First-principles data

As measured, Ga2O3 (β, C2/m) has a defect level below the conduction band of 0.8 eV (for Fe, deep acceptor, mainly on octahedral Ga(II) site). Within DD-r2SCAN, Fe at the Ga position in monoclinic gallium(III) oxide (Ga site in a shell of 6 O, mean radius 2.00 Å, charge states 0 and -1 with net moments of 5 μB and 4 μB respectively) (remark: this level is far from its measurements) is found to have a transition level above valence band (0/-1) of 4.56 eV and a transition level below conduction band (0/-1) of 0.98 eV.
Within HSE06 on r2SCAN geometries, an H atom (neighbours Zn at 1.71 Å (which has 4 O), Zn at 1.85 Å (3 O), In at 1.96 Å (4 O); nearest O at 2.42 and 2.52 Å) at an O vacancy holding two H (charge +1; as two H on metals; the missing O was bonded to 1 In and 3 Zn; nearest metals Zn at 1.7 Å, In at 1.9 Å, Zn at 2.2 Å, Zn at 2.7 Å and In at 3.2 Å) in a-InZnO (In:Zn = 1:2) (remark: a learned potential made the glass; this form is never the stable one in HSE06) is found to have a net s spin on the atom (in its PAW sphere) of 0.113 electrons.
Within r2SCAN, an O atom (bonded to 2 In and 1 Ga; 3.65 Å from the defect) at interstitial H (charge -1; as a hydroxyl; nearest metals In at 2.6 Å, In at 2.8 Å, In at 2.8 Å, In at 2.9 Å and Ga at 3.0 Å) in a-InGaO (In:Ga = 3:1) (remark: not checked against measurements; a learned potential made the glass; the structure isn't a minimum in HSE06; it may ionize in a larger cell; metals trap two of the electrons, and in HSE06 such forms are almost never as stable as charge +1; includes a lasting rearrangement of the glass; without the cell's charged background, about 0.2 eV higher per unit of positive charge; with the core hole its sign may differ) is found to have an initial-state O 1s binding-energy shift (relative to its element's mean in the defect-free film) of 0.19 eV and an initial-state O 1s binding-energy shift (relative to the same atom without the defect) of -0.23 eV.
gaseous Pt(CO)2(PF3)⁻ (doublet, anion of: dicarbonyl(trifluorophosphine)platinum) was studied in ωB97X-D3(BJ), where its zero-point energy equals 0.689 eV.
Within r2SCAN-D4//ωB97X-D3(BJ), dissociative electron capture by gaseous BBrI$_2$ to give BI$_2$⁻ and atomic bromine (remark: not checked against measurements) is found to have a thermochemical threshold energy at 0 K of 2.37 eV.
Within r2SCAN-D4//ωB97X-D3(BJ), gas-phase SnH$_3$Br fragmenting into SnH$_3$ and atomic bromine (remark: not checked against measurements) is found to have a bond dissociation energy at 0 K of 3.39 eV.
Within r2SCAN, interstitial C at the coincidence interface of Si-terminated NiSi2(111) with Ta-terminated WC-type TaN(0001) (one solute atom per 0.88 nm², matched at 7:12 surface cells, rotated by 10.9°, TaN strained by -1% and -1%) (remark: this method missed its lab check; an idealized interface, with no sites tried inside the TaN; the host has moments that may be an artifact; the conductor would break within itself first) is found to have a Rice-Wang change in the work of separation per solute atom (negative if embrittling) (solute on the NiSi2 fracture surface) of 1.41 eV and a change in the work of separation per area (solute on the NiSi2 fracture surface) of 0.26 J/m².
the gas-phase dissociative ionization e⁻ + Ni(CO)2(thf) → Ni(CO)2⁺ + THF + 2 e⁻ (thf: tetrahydrofuran) was studied in PBE0-D3(BJ)//ωB97X-D3(BJ) (remark: not checked against measurements; the double hybrid and the other functionals disagree), where its thermochemical threshold energy at 0 K equals 8.24 eV.